Calculated properties

* gallium nitride (GaN), Mn–F complex (Mn_Ga–F_i), charge +2, spin 1/2, about Cs symmetry, nucleus: Ga with 4 N at 1.93 to 2.04 Å, 3.24 Å from the atom with the most spin, mean of 2 alike: HSE06 (remark: may be spin-contaminated; the isotropic part lacks core polarization) smallest-magnitude principal value of the ⁶⁹Ga hyperfine tensor 43.9 MHz, middle principal value of A(⁶⁹Ga) by magnitude 44.2 MHz, ⁶⁹Ga principal hyperfine coupling constant (largest in magnitude) 48.5 MHz